We ran r2SCAN on ZnMg3SeTeS2 (space group Pmm2) and found that its enthalpy of formation is -1.25 eV/atom.

When lutetium arsenate (space group P4/nbm) is calculated with MGGAC, the theoretical VBM–CBM gap is 4.30 eV.

We ran PBEsol on MnPbO3 (space group R-3) and found that its V/N is 15.0 Å^3/atom.

We ran PET-OMAD-S (machine-learned potential) on TiNbC (space group R3m) and found that its enthalpy of formation is -0.64 eV/atom.